Simulation summary

Within r2SCAN meta-GGA, the (001) surface of perovskite YTiO$_{3}$ (terminated by 2 O, with O beneath) is found to have a specific surface energy of 1.4 J/m^2.

Within r2SCAN with HSE06 band edges, scandium at the magnesium position in rock-salt MgS in Fm-3m (at the allowed chemical potentials that minimize its formation energy) (remark: further charges may be stable) is found to have a ΔE$_{f}$(q = +1) with the Fermi energy at the VBM of -2.52 eV.

Chlorine at the oxygen position in PbSb2O6-type CaSb$_{2}$O$_{6}$ (at the allowed chemical potentials that minimize its formation energy) was studied in r2SCAN with HSE06 band edges (remark: further charges may be stable), where its ΔE$_{f}$(q = +1) with the Fermi energy at the VBM equals -1.23 eV and its ΔE$_{f}$(q = -1) with the Fermi energy at the VBM equals 7.81 eV.

N on Se's site in beta-GaSe in P63/mmc was studied in r2SCAN+rVV10 with HSE06 band edges, where its acceptor level (0/-) above E$_{v}$ equals 0.22 eV and its acceptor level (0/-) below E$_{c}$ equals 1.66 eV.